Q: What does r2SCAN+rVV10 give for one S atom + pristine monolayer graphene (free-standing) (at the landing position)?
A: The highest harmonic wavenumber of the guest with the sheet frozen is 361 1/cm, the 2nd highest harmonic normal-mode frequency of the guest with all host atoms fixed is 208 1/cm and the 3rd highest harmonic wavenumber of the guest with the sheet frozen is 203 1/cm.

Q: What does r2SCAN+rVV10 give for one Se atom on free-standing monolayer H-phase MoS$_2$ with a single S → O substitution in the upper S layer (final site for approach from above)?
A: The highest harmonic wavenumber of the guest with the sheet frozen is 255 1/cm.